First-principles data

optB88-vdW run on beta-SnS (Cmcm), -2% biaxial strain in the (010) plane finished: energy relative to the unstrained cell = 7.759 meV/atom, mean in-plane stress, positive in tension = -2.483 GPa
PET-MAD-S 1.6+D3(BJ) (machine-learned potential) run on BiSe₂ (C2/m, #12), +1.5% biaxial strain in the (001) plane finished: energy relative to the unstrained cell = 3.495 meV/atom, mean in-plane stress, positive in tension = 1.316 GPa
DFT-r2SCAN run on KBa₂BiO₅ (Immm, #71), -1.5% biaxial strain in the (010) plane finished: energy relative to the unstrained cell = 4.628 meV/atom, mean in-plane stress, positive in tension = -2.664 GPa
SevenNet-l3i5 (machine-learned potential) run on Zr₂NiGeSi (C2/m, #12), +1.2% biaxial strain in the (001) plane finished: energy relative to the unstrained cell = 3.510 meV/atom, mean in-plane stress, positive in tension = 2.762 GPa
MACE-MPA-0 (machine-learned potential) run on Mn2Pt5Co (P3m1), +3% biaxial strain in the (0001) plane, other dimensions held finished: energy relative to the unstrained cell = 32.05 meV/atom, mean in-plane stress, positive in tension = 10.84 GPa
rev-vdW-DF2 run on Bi3SbSe2Te4 (Pm), -1% biaxial strain in the (010) plane finished: energy relative to the unstrained cell = 1.401 meV/atom, mean in-plane stress, positive in tension = -0.689 GPa
MACE-MPA-0 (machine-learned potential) run on NiPdZn₁₀ (Imm2, #44), +2.25% uniaxial strain along [010] finished: energy relative to the unstrained cell = 2.048 meV/atom, uniaxial stress, positive in tension = 2.017 GPa
DFT (LDA) run on NbAs₂ (C2/m, #12), -3% biaxial strain in the (100) plane finished: energy relative to the unstrained cell = 28.63 meV/atom, mean in-plane stress, positive in tension = -8.925 GPa
DFT-PBEsol run on Ga₅Al₂P₄Sb₃ (R3m, #160), +2.4% biaxial strain in the (10-10) plane finished: energy relative to the unstrained cell = 10.52 meV/atom, mean in-plane stress, positive in tension = 2.969 GPa
DFT-r2SCAN run on ordered AgGe₀.₅Si₀.₅Te₂ (Fmm2, #42), +2% uniaxial strain along [001], other dimensions held finished: energy relative to the unstrained cell = 1.472 meV/atom, uniaxial stress, positive in tension = 0.809 GPa
WC run on ordered In₀.₄Al₀.₆P₀.₂As₀.₈ (Imm2, #44), +3% biaxial strain in the (001) plane finished: energy relative to the unstrained cell = 12.37 meV/atom, mean in-plane stress, positive in tension = 2.586 GPa
MACE-MPA-0 (machine-learned potential) run on CsHgNO₃Cl₂ (P6₃/mmc, #194), +1% biaxial strain in the (10-10) plane, other dimensions held finished: energy relative to the unstrained cell = -1.990 meV/atom, mean in-plane stress, positive in tension = 0.197 GPa